First-principles data

| compound | space group | method | result |
|---|---|---|---|
| GeSiSb2As2 | Pbam, #55 | r2SCAN | magnetic moment 0.00 μB/atom |
| Ge4Se3S | R-3m | r2SCAN+rVV10 | atomic volume 23.1 Å^3/atom |